{"compound": "alpha-alumina", "space_group": "R-3c", "system": "Mg_Al-Zr_Al associate, charge -1, spin 1/2, about C1 symmetry, nucleus: O with 2 Al at 1.78 to 1.89 Å, 1 Mg at 1.98 Å and 1 Zr at 2.15 Å, 2.15 Å from the atom with the most spin", "method": "DD-PBE0 on HSE06 geometries", "Fermi contact hyperfine coupling a_iso of ¹⁷O [MHz]": -5.22, "uniaxial hyperfine constant b of the oxygen-17 nucleus (A∥ = a + 2b) [MHz]": -3.43, "CQ(¹⁷O) [MHz]": 2.06, "site spin magnetisation (Voronoi-cell integration) [electrons]": 0.038}